DFT results

We ran HSE06 on an O vacancy with added H near the interface of amorphous Al2O3 on amorphous InGaZn4O7 (0.1 Å into the amorphous Al2O3 from interface 1) (remark: one site in one model; a nearby site is lower; a lower state of another sort isn't counted; a lower structure may be missing; not checked against measurements) and found that its binding energy of H relative to interstitial H at 4.5 Å into the amorphous Al2O3, positive for bound, EF at the a-InGaZn4O7 CBM is -0.20 eV.